{"formula": "SiF₂* on TiSi₂(131) (C54 phase, Si/Ti termination, cell with a < b < c)", "xc": "rev-vdW-DF2", "remark": "this method missed its lab check on binding energies", "harmonic Gibbs free energy of adsorption at 10 Pa and 200 °C [eV]": -1.18, "harmonic Gibbs free energy of adsorption at 10 Pa and 300 °C [eV]": -0.92, "harmonic Gibbs free energy of adsorption at 10 Pa and 400 °C [eV]": -0.66}